Simulation summary

compound; symmetry; functional; G-modulus [GPa]; E-modulus [GPa]; Poisson ratio; volumetric mass density [g/cm3]; bulk modulus (K) [GPa]; universal anisotropy index (5G_V/G_R + K_V/K_R − 6)
CuGaMg; Imma, orthorhombic; DFT (r2SCAN); 48.7; 124; 0.27; 5.68; 88.5; 0.42